When Ca1 O3 Sr2 (P-3m1) is calculated with r2SCAN, the strongest Raman line is 460 cm-1, the strongest Raman line percent of area is 77, the strongest Raman line efficiency is 3.4 ×10⁻⁹ per cm per sr, the total Raman efficiency is 4.4 ×10⁻⁹ per cm per sr and the mean electronic permittivity is 3.53.